IrAg2Zn6 in C2/m was studied in DFT-r2SCAN, where its formation energy from the elements equals -0.14 eV atom⁻¹.
Within SevenNet-0 (machine-learned potential), Sr4Li4Cu3AgO8 in Pm is found to have a B0 of 60 GPa.
Within TPSSh, geikielite (MgTiO3) in R-3 is found to have a computed largest energy gap near the Fermi level of 4.745 eV and a computed E_LUMO − E_HOMO of 4.745 eV. Experimentally, it has a band gap of 3.7 eV (geikielite).
Substitutional Ge on the In site in Cu2InGaO4 in Imm2 (1 in every 4 substituted) was studied in DFT-r2SCAN, where its unit-cell parameter a equals 3.107 Å, its lattice parameter b equals 23.03 Å, its unit-cell parameter c equals 5.392 Å, its average nearest-neighbor distance at the 6-coordinate dopant site equals 1.974 Å and its volumetric strain based on volume per atom equals -1.657 %.